First-principles data

| crystal | space group | case | theory | calculated electronic band gap [eV] |
|---|---|---|---|---|
| Sc3In3Sn2GeAl3 | No. 2 | - | rev-vdW-DF2 | 0.00 |
| RbLiCdS2 | No. 156 | - | TPSSh | 2.44 |
| ordered CsKS0.5Se0.5 | No. 160 | - | HSE06 | 2.75 |
| GaB2N2P | No. 156 | - | HSE06+D3(BJ) | 0.00 |
| CdHg3Zn2Se6 | No. 8 | - | HSE06 | 0.61 |
| W2MoGeC4 | No. 156 | +0.5% biaxial strain in the (11-20) plane | HSE06 | 0.00 |
| Nb4Co3Ir | No. 139 | -3% uniaxial strain along [110] | PBEsol | 0.00 |
| AgCuZnSnTe4 | No. 82 | on the lattice of AgCuZnGeTe4 | HISS | 0.74 |